Formula  Space group  Functional  Result
ordered SrPb$_2$Te$_{1.5}$Se$_{1.5}$  C2/m, #12  hybrid DFT (HSE06)  mean bond length at the Te site for 6-fold coordination 3.255 angstrom; mean bond length at the Se site for 6-fold coordination 3.151 angstrom
ordered Hf$_2$Te$_{0.25}$Se$_{0.25}$S$_{0.5}$  Imm2, #44  DFT (r2SCAN)  mean bond length at the Te site for 6-fold coordination 2.860 angstrom
Ca4MgTeS4  Immm  DFT (r2SCAN)  mean bond length at the Te site for 6-fold coordination 2.983 angstrom
Sc6Te5  C2/m  DFT (r2SCAN)  mean bond length at the Te site for 6-fold coordination 2.959 angstrom
Sn$_2$CdPbTe$_2$Se$_2$  Pmmm, #47  DFT-PBEsol  mean bond length at the Te site for 6-fold coordination 3.048 angstrom
ordered PbSnSe$_{0.5}$Te$_{0.75}$S$_{0.75}$  Pm, #6  DFT-PBEsol  mean bond length at the Te site for 6-fold coordination 3.114 angstrom; mean bond length at the S site for 6-fold coordination 3.064 angstrom
Bi$_3$In$_3$Te$_5$Se  Cm, #8  DFT-PBEsol  mean bond length at the Te site for 6-fold coordination 3.212 angstrom; mean bond length at the Se site for 6-fold coordination 3.119 angstrom
Pb$_{12}$S$_{10}$TeSe  C2/m, #12  hybrid DFT (HSE06)  mean bond length at the Te site for 6-fold coordination 3.154 angstrom; mean bond length at the Se site for 6-fold coordination 3.058 angstrom
SnPb$_4$Se$_3$TeS  Pm, #6  DFT-PBEsol  mean bond length at the Te site for 6-fold coordination 3.137 angstrom; mean bond length at the S site for 6-fold coordination 3.044 angstrom
ordered Sb$_3$Te$_{0.5}$Se$_{1.5}$  Pm, #6  DFT (r2SCAN)  mean bond length at the Te site for 6-fold coordination 3.258 angstrom; mean bond length at the Se site for 6-fold coordination 3.164 angstrom